With MS1, we obtain for a (001)-oriented film of InTi3 (approximately 10 Å in thickness, {10-10}-oriented in the parent hexagonal frame, gallium in place of the outermost indium) a work function Φ of 4.01 eV.
Calculations on the (010) surface of Y6N5F in C2/m (5.2 Å film) with AM05 (remark: doubtful) yield a work function Φ of 2.07 eV.
With DFT-r2SCAN, we obtain for a (110)-oriented surface of AgCa2 in Pnma (7.1 Å thick layer) a work function Φ of 2.97 eV.
With DFT-HSE06, we obtain for a (110)-oriented surface of CuPt5Co4 in P4/mmm (7.6 Å thick layer) a work function Φ of 4.85 eV.
With DFT-r2SCAN, we obtain for a (11-20)-oriented surface of Y4LaSe5 in R-3m (4.0 Å thick layer) a work function Φ of 2.89 eV.
Calculations on a (11-20)-oriented surface of Sr2P in R-3m (11.1 Å thick layer) with vdW-DF yield a work function Φ of 1.89 eV.
With DFT-HSE06, we obtain for the (110) surface of Y5RhAu4 in P4/mmm (10.0 Å film) a work function Φ of 3.35 eV.
Calculations on a (10-10)-oriented surface of Pt2IrY3Mg3 in P-62m (12.6 Å thick layer) with SG4 yield a work function Φ of 3.01 eV.
With DFT-PBEsol, we obtain for a (10-10) film of Sc2FeCo3 (about 8 Å thick (on the ordered crystal's own axes), with Nb for the outermost Sc) a work function Φ of 4.40 eV.
Calculations on the (001) surface of MgEr2 in I4/mmm (6.6 Å film) with PBEsol+U (remark: doubtful) yield a work function Φ of 3.07 eV.
Calculations on a (110)-oriented surface of Ga5Mg in C2/m (3.7 Å thick layer) with DFT (LDA) yield a work function Φ of 4.51 eV.
Calculations on a (10-10)-oriented surface of Sn3Sb2Se6 in P-31m (12.1 Å thick layer) with HSE12s (remark: doubtful: this k-mesh is coarse for a metal) yield a work function Φ of 4.59 eV.